Computed values

Aluminum-site scandium in corundum (Al2O3) (charge-state-specific ground-state geometry) was studied in HSE06 hybrid DFT (remark: not checked against measurements), where its relaxation volume (charge state +1, electron reservoir at the VBM) equals 9.5 Å³ and its charge-state +1 relaxation volume, Fermi level pinned to the conduction band edge equals 17.7 Å³.
Within RPBE//r2SCAN+rVV10, the reaction NH2* + N2H4 → NHNH2* + NH3 (surface group's replacement) on amorphous Si2N2O with 1.7 NH2, 3.4 OH and 3.4 NH per nm² (1.18 nm² cell) (remark: not checked against measurements; its edge-sharing tetrahedra may be unusually reactive; one patch of a glass that a learned potential made) is found to have an E_a (from the adsorbed state) of 1.56 eV, a TS energy relative to isolated reactants of 1.38 eV and a reverse activation barrier E_a,r with respect to the adsorbed products of 1.34 eV.
Within r2SCAN+rVV10 on rev-vdW-DF2 geometries, an ordered monolayer of the phosphonic acid C11H23O3P (R-PO(OH)2 → RPO3H* + H*, R = undec-10-enyl, H* on a surface anion) on bare rutile SnO2(110) (Γ = 3.11 molecules nm⁻², 2/cell) (remark: this kind of calculation missed its lab check; sensitive to the slab's thickness; such changes were mostly too negative; a proton has passed between the heads, so the equation gives their average form) is found to have a work function shift relative to the uncoated surface, from the vacuum potential step in the absence of band bending of -1.21 eV.
Within DD-PBE0 on HSE06 geometries, gallium-site boron complexed with gallium-site magnesium in wurtzite GaN (P6_3mc, no. 186) (charge 0, spin 1/2, about C1 symmetry, nucleus: Ga with 4 N at 1.92 to 1.94 Å, 1.93 Å from the atom with the most spin) is found to have a ⁶⁹Ga quadrupolar coupling constant C_Q of 11.0 MHz and a net spin within the atom's Voronoi cell of -0.004 electrons.
Within r2SCAN meta-GGA, the recoil ejection of ZnCl from the surface of initially bare amorphous InGaZnO4, with O replaced by 2 Cl at 0.9 per nm² (outward-normal kick to the whole ZnCl group incl. shared ligands, 2 Zn-O, 1 Zn-Cl and 1 Cl-Zn bonds to the surface, Zn 1.37 Å below the highest atom, 1.16 nm² cell, 0 K) (remark: not checked against measurements; a learned potential made the glass) is found to have a frozen-fragment dissociation energy for loss of neutral ZnCl of 6.66 eV.
A substitutional vanadium atom in hexagonal Zr (P6_3/mmc, no. 194) was studied in optB86b-vdW on r2SCAN geometries (remark: not checked against measurements), where its solution energy of V relative to bulk V equals 1.04 eV.
Within r2SCAN meta-GGA, Na on Cd's site at the Te core of the Frank partial of interstitial type in CdTe (F-43m) (Burgers vector 1/3⟨111⟩, line along ⟨110⟩, fault plane (111), lowest core structure found, one defect per 18.5 Å of line) (remark: not checked against measurements; includes the potential of a charged line, which depends on the cell) is found to have a (+1/-1) transition level above the bulk valence band maximum for the defect at the dislocation core of 0.41 eV.
Within RPBE-D3//r2SCAN+rVV10, Si0.5Ge0.5(100) with OH on each dimer's Si and H on its Ge, on alternate sides of the row, with adsorbed SF6 (coverage 0.82 per nm², reacted: split into SF4 (unbound) and 2 × F (on Si), 2 S-F bonds opened) (remark: not checked against measurements; one random arrangement of the alloy; other products may be lower) is found to have an energy change on reactive adsorption of the gas-phase molecule (negative if exothermic) of -3.46 eV.
Within HSE06 hybrid DFT, copper interstitial near the heterointerface of an amorphous HfO2 film on amorphous InGaZn4O7 (d = 1.7 Å into a-InGaZn4O7 (interface 2), coordination 4 O for charge +3 and 3 O + 2 Zn for charge +1) (remark: one site in one model; shallow levels aren't counted; includes a wider rearrangement of the stack; the defect moves or rebonds away from this site; its depth differs with its charge) is found to have a stable charge state at the VBM of amorphous InGaZn4O7 of 3 e and a thermodynamically stable charge state for E_F at the a-InGaZn4O7 CBM of 2 e.
the HBr/monoclinic ZrO2(001) adsorption system, bare surface (coverage 0.93 per nm², reacted: split into Br (on Zr) and H (on O), 1 Br-H bond opened) was studied in ωB97M-V//r2SCAN+rVV10 (remark: not checked against measurements; the surface is metastable, as it has a lower form), where its energy change on reactive adsorption of the gas-phase molecule (negative if exothermic) equals -3.08 eV.
Pb on Ca's site in CaF2 (Fm-3m) was studied in r2SCAN with HSE06 band edges (remark: spin-orbit coupling matters here, and is left out; a charge may not be stable; the host's gap may be too narrow), where its (+/2+) CTL above the VBM equals 2.56 eV, its (+/2+) CTL below the CBM equals 6.88 eV, its (0/+) CTL above the VBM equals 2.68 eV and its (0/+) CTL below the CBM equals 6.77 eV.
interstitially incorporated Co in amorphous WO3 (net charge +2, mean of the cells) was studied in r2SCAN meta-GGA (remark: a learned potential made the glass), where its Co Bader charge, transition-state configuration of migration equals 1.46 e, its M_tot at the migration TS equals 3 Bohr magnetons, its Co nearest-neighbor distance at the top of the migration barrier equals 1.92 Å and its distortion energy of the amorphous matrix at the saddle point for migration equals 2.62 eV.
Within rev-vdW-DF2, the reaction Al(Me-amd)(C2H5)* → Al(Me-amd)* + C2H5* on Al-terminated NiAl(100) (Me-amd: N,N'-dimethylacetamidinate) (remark: this method puts whole depositions too far uphill) is found to have a reaction energy with each species adsorbed separately of 0.00 eV.
Within rev-vdW-DF2, the reaction SiH2C(CH3)(NCH3)2* → Me-amd* + SiH2* on Ni/Si-terminated NiSi(010) (axes b < a < c) (Me-amd: N,N'-dimethylacetamidinate) is found to have a breaking C-Si bond distance at the TS of 2.50 Å, a TS imaginary mode frequency with a frozen slab (absolute value) of 226 cm-1, a net atomic Bader charges summed over the adsorbate in the transition state of -1.14 e and a zero-point energy correction to the forward activation energy of -0.02 eV.
Within DFT (PBEsol), wurtzite Al0.75Sc0.25N with Ca on 2.08% of the cation sites and Si on 2.08% of the cation sites (stress-free, one quasi-random Al34Sc12SiCaN48 cell, uniform polarization reversal through the layered hexagonal structure) (remark: the same calculation in r2SCAN+rVV10 missed its lab check; real films switch at far lower fields) is found to have an intrinsic E_c from the steepest slope of the path (forward) of 14.5 MV/cm and an ideal coercive field from the steepest point of the switching energy profile, backward of 13.6 MV/cm.
Within optB88-vdW//rev-vdW-DF2, Cl(ads) on tetragonal MoSi2(112) with Si termination and 6.5 Br(ads) per nm² already present (cell cross-section 1.24 nm^2) (remark: the same calculation in rev-vdW-DF2 missed its lab check on clean surfaces; the surface itself rearranges; the layer has a lower arrangement that the search missed) is found to have a surface binding energy of the adsorbate, E_b (negative if bound) of -3.22 eV and an adsorption energy difference from the bare surface (positive if weaker) of 0.55 eV.